{"formula": "Ga2Si2O7", "sg": "#14", "case": "Si antisite on the Ga site", "xc": "r2SCAN with HSE06 band edges", "remark": "further charges may be stable", "number of unpaired spins in charge state +1": 0.00, "number of unpaired spins in charge state 0": 1}